## CaGaB3O7 (space group #67)
r2SCAN results
electron effective mass: 0.65 electron masses